Formula & Symmetry & System & Method & Remark & Result \\
\hline
MgLaYAg & P4mm, #99 & Zn at the Mg position ($\mathrm{Zn_{Mg}}$), site fraction 1/8 & BEEF-vdW & - & density of electronic states g(E) within roughly 0.4 eV on either side of the Fermi level 1.036 states/eV per atom \\
Mg$_{6}$IrZn & I4/mmm, #139 & Sn at the Zn position ($\mathrm{Sn_{Zn}}$), site fraction 1/9 & optB86b-vdW & doubtful: it includes the strain energy of another functional's geometry & substitution energy E$_{sub}$ 0.53 eV \\
BaIrIn$_{2}$(110) surface & Cmcm, #63 & film thickness 4.1 Å & PBEsol & doubtful & WF 3.37 eV \\
UAu2Al2 & Cmme & neutral Au-on-U antisite, 30-atom cell & PBEsol+D4 & not the ground state & density of electronic states g(E) within roughly 0.4 eV on either side of the Fermi level 1.451 states/eV per atom; spin polarization near the Fermi level 64.28 %; total magnetic moment per cell 12.74 μ_B; maximum spin magnetic moment on a single atom 2.262 μ_B \\